Simulation summary

Crystal & Case & Method & Remark & q$_{IAO}$(Cu) in the ground state [e] \\
\hline
amorphous Al2O3 on amorphous InGaZnO4 & added Cu atom (bonded to 5 O at 1.94 to 2.09 Å; 2.3 Å into the amorphous InGaZnO4 from the interface) at Cu on Ga's site with added H (charge 0; spin moment 1 μB; 1.6 Å into the amorphous InGaZnO4 from the interface) in a stack & HSE06 & one small model of the interface & 1.30 \\